Compound; Space group; Case; Functional; Result
monoclinic AuGeTe4; #12; under biaxial strain of +1.2% in the (010) plane; PBEsol; "maximum distance from Te to its first-shell neighbors 3.316 Å; strain along the (010) plane normal -1.241 %"
monoclinic Cs2Cd2SnTe4 (cesium cadmium tin telluride); #12; [100] axis strained uniaxially by -1%; r2SCAN; "maximum distance from Te to its first-shell neighbors 3.306 Å; average lateral strain 0.213 %"